DFT results

RuPt2AgCu4 (R-3m, #166) by PBEsol+DMFT → largest lasting moment of a d shell in the paramagnet 0.845 μB, largest instantaneous moment of a d shell 1.697 μB, mass enhancement of the quasiparticles 1.450
Fe5Pb (P-3m1, #164) by PBEsol+DMFT → largest lasting moment of a d shell in the paramagnet 2.384 μB, largest instantaneous moment of a d shell 2.653 μB
Pt5NiSnSi2 (I-4m2, #119) by PBEsol+DMFT → largest lasting moment of a d shell in the paramagnet 0.036 μB, largest instantaneous moment of a d shell 0.985 μB, mass enhancement of the quasiparticles 1.070
GeCu3O4 (Pc, #7), cell parameters taken from SnCu3O4 by PBEsol+DMFT → largest lasting moment of a d shell in the paramagnet 0.012 μB, largest instantaneous moment of a d shell 0.260 μB, mass enhancement of the quasiparticles 1.000
VReFe4 (F-43m) by PBEsol+DMFT → largest lasting moment of a d shell in the paramagnet 0.647 μB, largest instantaneous moment of a d shell 1.903 μB, mass enhancement of the quasiparticles 1.740
MoPt3 (R-3m) by PBEsol+DMFT → largest lasting moment of a d shell in the paramagnet 0.112 μB, largest instantaneous moment of a d shell 1.771 μB, mass enhancement of the quasiparticles 1.054
FePd3B4 (Pmm2, #25) by PBEsol+DMFT → largest lasting moment of a d shell in the paramagnet 0.958 μB, largest instantaneous moment of a d shell 1.927 μB, mass enhancement of the quasiparticles 2.015
TiCo2Si6 (P-3m1, #164) by PBEsol+DMFT → largest lasting moment of a d shell in the paramagnet 0.106 μB, largest instantaneous moment of a d shell 1.629 μB, mass enhancement of the quasiparticles 1.118
MnFe2MgN (P4/mmm, #123), +2% biaxial strain parallel to (001) by PBEsol+DMFT → largest lasting moment of a d shell in the paramagnet 2.035 μB, largest instantaneous moment of a d shell 2.666 μB
PdNi6 (C2/m, #12) by PBEsol+DMFT → largest lasting moment of a d shell in the paramagnet 0.418 μB, largest instantaneous moment of a d shell 1.048 μB, mass enhancement of the quasiparticles 2.475
VCrC (P-31m, #162) by PBEsol+DMFT → largest lasting moment of a d shell in the paramagnet 0.353 μB, largest instantaneous moment of a d shell 1.969 μB, mass enhancement of the quasiparticles 1.377
CoNi5 (P-62m, #189) by PBEsol+DMFT → largest lasting moment of a d shell in the paramagnet 1.267 μB, largest instantaneous moment of a d shell 1.753 μB, mass enhancement of the quasiparticles 2.451